Calculated properties

Crystal & Space group & Method & Mean distance from the Pd site to its first shell of neighbours [Å] \\
\hline
Pd3Ag3Sn2 & Pm & PBEsol & 2.786 \\
Fe3Pd5 & Pm & PBEsol & 2.760 \\
Pt2Co2SiPd3 & Pm & PBEsol & 2.642 \\
Ag2PdSn & Pm & PBE & 2.928 \\